Relaxed structures from a DFT study of Zn(C2H5)F adsorbed on Pt(111)

They can include metastable forms and reference structures, such as a clean host or a free molecule. Learned potentials proposed many of the starting structures, and made any amorphous part.

A slab (C2FH5Pt76Zn), relaxed in rev-vdW-DF2 with the first 38 atoms held:
85
Lattice="12.1874 0 0 -6.0937 10.5546 0 0 0 25" pbc="T T F"
Pt 0 0 6
Pt 4.811 0.555 6
Pt 9.622 1.111 6
Pt 2.245 1.667 6
Pt 7.056 2.222 6
Pt -0.321 2.777 6
Pt 4.49 3.333 6
Pt 9.301 3.889 6
Pt 1.924 4.444 6
Pt 6.735 5 6
Pt -0.641 5.555 6
Pt 4.169 6.111 6
Pt -3.207 6.666 6
Pt 1.604 7.222 6
Pt 6.414 7.777 6
Pt -0.962 8.333 6
Pt 3.849 8.888 6
Pt -3.528 9.444 6
Pt 1.283 9.999 6
Pt 3.207 0.37 8.283
Pt 8.018 0.926 8.283
Pt 0.641 1.481 8.283
Pt 5.452 2.037 8.283
Pt 10.263 2.592 8.283
Pt 2.886 3.148 8.283
Pt 7.697 3.703 8.283
Pt 0.321 4.259 8.283
Pt 5.132 4.814 8.283
Pt -2.245 5.37 8.283
Pt 2.566 5.925 8.283
Pt 7.377 6.481 8.283
Pt 0 7.036 8.283
Pt 4.811 7.592 8.283
Pt -2.566 8.147 8.283
Pt 2.245 8.703 8.283
Pt -5.132 9.258 8.283
Pt -0.321 9.814 8.283
Pt 4.49 10.369 8.283
Pt 1.613 0.189 10.537
Pt 6.42 0.745 10.54
Pt 11.235 1.3 10.541
Pt 3.85 1.858 10.535
Pt 8.666 2.408 10.54
Pt 1.287 2.969 10.543
Pt 6.098 3.524 10.541
Pt -1.278 4.076 10.541
Pt 3.529 4.636 10.542
Pt 8.345 5.186 10.541
Pt 0.962 5.744 10.546
Pt 5.779 6.3 10.542
Pt 3.213 7.412 10.536
Pt -4.161 7.961 10.547
Pt 5.464 9.076 10.542
Pt 2.896 10.185 10.535
Pt -1.599 6.851 10.565
Pt 0.635 8.518 10.563
Pt -1.912 9.621 10.562
Pt 0.012 0.021 12.838
Pt 4.821 0.607 12.826
Pt 9.644 1.127 12.834
Pt 2.257 1.69 12.836
Pt 7.07 2.248 12.836
Pt -0.304 2.79 12.839
Pt 4.504 3.359 12.836
Pt 9.312 3.897 12.83
Pt 1.942 4.46 12.841
Pt 6.743 5.02 12.836
Pt 4.188 6.129 12.837
Pt 1.643 7.23 12.827
Pt 6.424 7.797 12.843
Pt 3.868 8.908 12.836
Pt -3.539 9.473 12.829
Pt 1.319 10.038 12.825
Pt -0.613 5.551 12.863
Pt -3.217 6.68 12.862
Pt -0.934 8.39 12.875
F -0.998 8.253 15.038
Zn -1.772 6.454 15.089
H 9.187 3.56 15.412
H 7.935 4.667 16.018
C 8.901 4.202 16.268
C -2.214 5.228 16.583
H -1.248 4.762 16.831
H 8.734 3.526 17.126
H -2.5 5.902 17.405

A slab (C2FH5Pt76Zn), relaxed in rev-vdW-DF2 with the first 38 atoms held:
85
Lattice="12.1874 0 0 -6.0937 10.5546 0 0 0 25" pbc="T T F"
Pt 0 0 6
Pt 4.811 0.555 6
Pt 9.622 1.111 6
Pt 2.245 1.667 6
Pt 7.056 2.222 6
Pt -0.321 2.777 6
Pt 4.49 3.333 6
Pt 9.301 3.889 6
Pt 1.924 4.444 6
Pt 6.735 5 6
Pt -0.641 5.555 6
Pt 4.169 6.111 6
Pt -3.207 6.666 6
Pt 1.604 7.222 6
Pt 6.414 7.777 6
Pt -0.962 8.333 6
Pt 3.849 8.888 6
Pt -3.528 9.444 6
Pt 1.283 9.999 6
Pt 3.207 0.37 8.283
Pt 8.018 0.926 8.283
Pt 0.641 1.481 8.283
Pt 5.452 2.037 8.283
Pt 10.263 2.592 8.283
Pt 2.886 3.148 8.283
Pt 7.697 3.703 8.283
Pt 0.321 4.259 8.283
Pt 5.132 4.814 8.283
Pt -2.245 5.37 8.283
Pt 2.566 5.925 8.283
Pt 7.377 6.481 8.283
Pt 0 7.036 8.283
Pt 4.811 7.592 8.283
Pt -2.566 8.147 8.283
Pt 2.245 8.703 8.283
Pt -5.132 9.258 8.283
Pt -0.321 9.814 8.283
Pt 4.49 10.369 8.283
Pt 1.604 0.187 10.541
Pt 11.228 1.297 10.537
Pt 3.849 1.855 10.535
Pt 8.659 2.41 10.541
Pt 1.283 2.967 10.54
Pt 6.088 3.52 10.535
Pt -1.282 4.075 10.543
Pt 3.524 4.636 10.542
Pt 8.337 5.185 10.541
Pt 0.962 5.746 10.541
Pt 5.769 6.301 10.54
Pt -1.604 6.848 10.537
Pt -4.172 7.963 10.541
Pt 5.449 9.077 10.54
Pt -1.926 9.628 10.541
Pt 6.424 0.729 10.565
Pt 3.204 7.414 10.553
Pt 0.646 8.521 10.563
Pt 2.882 10.184 10.563
Pt -0.001 0.014 12.837
Pt 4.779 0.581 12.829
Pt 9.637 1.146 12.824
Pt 2.24 1.684 12.836
Pt 7.052 2.27 12.828
Pt -0.317 2.794 12.836
Pt 4.488 3.348 12.836
Pt 9.304 3.912 12.838
Pt 1.921 4.452 12.839
Pt 6.739 5.02 12.833
Pt -0.64 5.57 12.837
Pt 4.179 6.11 12.838
Pt -3.21 6.682 12.835
Pt 6.419 7.792 12.837
Pt -0.983 8.336 12.825
Pt -3.537 9.46 12.838
Pt 1.606 7.21 12.864
Pt 3.872 8.897 12.862
Pt 1.254 10.052 12.878
F 1.35 9.93 15.04
Zn 2.519 8.357 15.088
H 4.371 5.816 15.441
H 5.349 7.188 16.006
C 4.515 6.524 16.28
C 3.244 7.29 16.594
H 2.41 6.625 16.866
H 4.84 5.922 17.147
H 3.382 8.028 17.398

A slab (C2FH5Pt76Zn), relaxed in rev-vdW-DF2 with the first 38 atoms held:
85
Lattice="12.1874 0 0 -6.0937 10.5546 0 0 0 25" pbc="T T F"
Pt 0 0 6
Pt 4.811 0.555 6
Pt 9.622 1.111 6
Pt 2.245 1.667 6
Pt 7.056 2.222 6
Pt -0.321 2.777 6
Pt 4.49 3.333 6
Pt 9.301 3.889 6
Pt 1.924 4.444 6
Pt 6.735 5 6
Pt -0.641 5.555 6
Pt 4.169 6.111 6
Pt -3.207 6.666 6
Pt 1.604 7.222 6
Pt 6.414 7.777 6
Pt -0.962 8.333 6
Pt 3.849 8.888 6
Pt -3.528 9.444 6
Pt 1.283 9.999 6
Pt 3.207 0.37 8.283
Pt 8.018 0.926 8.283
Pt 0.641 1.481 8.283
Pt 5.452 2.037 8.283
Pt 10.263 2.592 8.283
Pt 2.886 3.148 8.283
Pt 7.697 3.703 8.283
Pt 0.321 4.259 8.283
Pt 5.132 4.814 8.283
Pt -2.245 5.37 8.283
Pt 2.566 5.925 8.283
Pt 7.377 6.481 8.283
Pt 0 7.036 8.283
Pt 4.811 7.592 8.283
Pt -2.566 8.147 8.283
Pt 2.245 8.703 8.283
Pt -5.132 9.258 8.283
Pt -0.321 9.814 8.283
Pt 4.49 10.369 8.283
Pt 1.612 0.185 10.541
Pt 6.426 0.738 10.54
Pt 11.233 1.294 10.541
Pt 3.862 1.849 10.542
Pt 1.293 2.963 10.536
Pt 6.109 3.515 10.548
Pt 3.543 4.626 10.543
Pt 0.974 5.734 10.537
Pt 5.783 6.294 10.538
Pt -1.594 6.851 10.541
Pt 3.219 7.402 10.541
Pt -4.164 7.963 10.537
Pt 0.651 8.513 10.543
Pt 5.46 9.072 10.543
Pt -1.915 9.627 10.543
Pt 2.894 10.178 10.537
Pt 8.667 2.409 10.561
Pt -1.291 4.07 10.569
Pt 8.351 5.179 10.559
Pt 0.027 0.001 12.838
Pt 4.83 0.561 12.838
Pt 9.65 1.094 12.826
Pt 2.27 1.67 12.836
Pt -0.27 2.771 12.831
Pt 4.502 3.337 12.839
Pt 1.951 4.451 12.838
Pt 6.737 5.022 12.845
Pt -0.595 5.583 12.829
Pt 4.187 6.121 12.841
Pt -3.184 6.698 12.824
Pt 1.631 7.23 12.837
Pt 6.435 7.784 12.837
Pt -0.936 8.346 12.839
Pt 3.871 8.89 12.837
Pt -3.505 9.455 12.837
Pt 1.305 10.007 12.836
Pt 7.059 2.212 12.86
Pt 9.364 3.898 12.881
Zn 7.207 3.691 15.087
F 9.151 3.858 15.051
H 4.417 5.099 15.581
H 5.196 2.767 16.271
C 5.797 3.662 16.485
C 4.957 4.93 16.528
H 5.561 5.827 16.727
H 4.196 4.86 17.325
H 6.362 3.498 17.416

A slab (C2FH5Pt76Zn), relaxed in rev-vdW-DF2 with the first 38 atoms held:
85
Lattice="12.1874 0 0 -6.0937 10.5546 0 0 0 25" pbc="T T F"
Pt 0 0 6
Pt 4.811 0.555 6
Pt 9.622 1.111 6
Pt 2.245 1.667 6
Pt 7.056 2.222 6
Pt -0.321 2.777 6
Pt 4.49 3.333 6
Pt 9.301 3.889 6
Pt 1.924 4.444 6
Pt 6.735 5 6
Pt -0.641 5.555 6
Pt 4.169 6.111 6
Pt -3.207 6.666 6
Pt 1.604 7.222 6
Pt 6.414 7.777 6
Pt -0.962 8.333 6
Pt 3.849 8.888 6
Pt -3.528 9.444 6
Pt 1.283 9.999 6
Pt 3.207 0.37 8.283
Pt 8.018 0.926 8.283
Pt 0.641 1.481 8.283
Pt 5.452 2.037 8.283
Pt 10.263 2.592 8.283
Pt 2.886 3.148 8.283
Pt 7.697 3.703 8.283
Pt 0.321 4.259 8.283
Pt 5.132 4.814 8.283
Pt -2.245 5.37 8.283
Pt 2.566 5.925 8.283
Pt 7.377 6.481 8.283
Pt 0 7.036 8.283
Pt 4.811 7.592 8.283
Pt -2.566 8.147 8.283
Pt 2.245 8.703 8.283
Pt -5.132 9.258 8.283
Pt -0.321 9.814 8.283
Pt 4.49 10.369 8.283
Pt 1.61 0.181 10.543
Pt 6.423 0.74 10.542
Pt 11.232 1.29 10.537
Pt 3.855 1.85 10.54
Pt 8.671 2.405 10.54
Pt 1.29 2.959 10.541
Pt 6.107 3.516 10.542
Pt 3.538 4.628 10.535
Pt 5.788 6.292 10.541
Pt 3.218 7.402 10.534
Pt -4.157 7.957 10.541
Pt 0.649 8.518 10.541
Pt 5.463 9.068 10.54
Pt -1.921 9.629 10.537
Pt 2.895 10.18 10.542
Pt -1.275 4.076 10.563
Pt 8.354 5.182 10.554
Pt 0.955 5.737 10.565
Pt -1.594 6.844 10.563
Pt 0.02 0 12.836
Pt 4.831 0.565 12.837
Pt 9.642 1.116 12.837
Pt 2.269 1.666 12.837
Pt 7.073 2.224 12.838
Pt -0.293 2.758 12.826
Pt 4.511 3.333 12.834
Pt 1.972 4.436 12.828
Pt 6.738 5.002 12.839
Pt 4.192 6.118 12.833
Pt 1.648 7.249 12.826
Pt 6.431 7.788 12.838
Pt -0.942 8.364 12.825
Pt 3.875 8.895 12.836
Pt -3.509 9.447 12.838
Pt 1.307 10.012 12.839
Pt 9.302 3.875 12.862
Pt -0.579 5.566 12.877
Pt -3.208 6.684 12.864
F -0.73 5.551 15.039
Zn -2.677 5.324 15.088
H 6.391 4.92 15.436
H 6.716 6.569 16.01
C 6.806 5.506 16.279
C 8.236 5.107 16.592
H 8.326 4.042 16.856
H 6.145 5.324 17.145
H 8.676 5.708 17.402

A slab (C2FH5Pt76Zn), relaxed in rev-vdW-DF2 with the first 38 atoms held:
85
Lattice="12.1874 0 0 -6.0937 10.5546 0 0 0 25" pbc="T T F"
Pt 0 0 6
Pt 4.811 0.555 6
Pt 9.622 1.111 6
Pt 2.245 1.667 6
Pt 7.056 2.222 6
Pt -0.321 2.777 6
Pt 4.49 3.333 6
Pt 9.301 3.889 6
Pt 1.924 4.444 6
Pt 6.735 5 6
Pt -0.641 5.555 6
Pt 4.169 6.111 6
Pt -3.207 6.666 6
Pt 1.604 7.222 6
Pt 6.414 7.777 6
Pt -0.962 8.333 6
Pt 3.849 8.888 6
Pt -3.528 9.444 6
Pt 1.283 9.999 6
Pt 3.207 0.37 8.283
Pt 8.018 0.926 8.283
Pt 0.641 1.481 8.283
Pt 5.452 2.037 8.283
Pt 10.263 2.592 8.283
Pt 2.886 3.148 8.283
Pt 7.697 3.703 8.283
Pt 0.321 4.259 8.283
Pt 5.132 4.814 8.283
Pt -2.245 5.37 8.283
Pt 2.566 5.925 8.283
Pt 7.377 6.481 8.283
Pt 0 7.036 8.283
Pt 4.811 7.592 8.283
Pt -2.566 8.147 8.283
Pt 2.245 8.703 8.283
Pt -5.132 9.258 8.283
Pt -0.321 9.814 8.283
Pt 4.49 10.369 8.283
Pt 1.603 0.187 10.546
Pt 6.409 0.736 10.541
Pt 3.847 1.85 10.54
Pt 8.656 2.403 10.54
Pt 6.092 3.517 10.539
Pt 3.526 4.625 10.541
Pt 8.337 5.185 10.535
Pt 0.961 5.733 10.546
Pt 5.767 6.295 10.54
Pt -1.61 6.847 10.536
Pt 3.2 7.401 10.544
Pt -4.175 7.963 10.543
Pt 0.636 8.51 10.543
Pt 5.446 9.072 10.537
Pt -1.93 9.626 10.542
Pt 2.883 10.177 10.536
Pt 11.229 1.303 10.56
Pt 1.283 2.96 10.566
Pt -1.275 4.061 10.563
Pt 4.809 0.555 12.838
Pt 9.592 1.097 12.825
Pt 7.045 2.224 12.835
Pt 4.494 3.34 12.83
Pt 9.266 3.904 12.827
Pt 6.727 5.012 12.834
Pt -0.652 5.588 12.828
Pt 4.167 6.119 12.839
Pt -3.217 6.673 12.837
Pt 1.598 7.231 12.843
Pt 6.408 7.778 12.837
Pt -0.97 8.342 12.837
Pt 3.839 8.889 12.837
Pt -3.531 9.444 12.842
Pt 1.272 10.003 12.835
Pt 6.092 10.532 12.827
Pt 2.255 1.65 12.862
Pt -0.368 2.779 12.876
Pt 1.929 4.475 12.86
F -0.207 2.78 15.036
Zn 1.738 3.019 15.088
H 4.859 3.409 15.43
H 4.521 1.77 16.024
C 4.44 2.837 16.28
C 3.013 3.252 16.588
H 2.932 4.321 16.837
H 5.102 3.023 17.143
H 2.569 2.666 17.407
